Calculated properties

Ga4SiO8 (#12), interstitial H atom (H_{i}); r2SCAN, against HSE06's band edges; E_f(H_i⁺) at the VBM referenced to H2(g) -1.72 eV
LaBiO4 (C2/c), interstitial H; r2SCAN, against HSE06's band edges; E_f(H_i⁺) at the VBM referenced to H2(g) -2.68 eV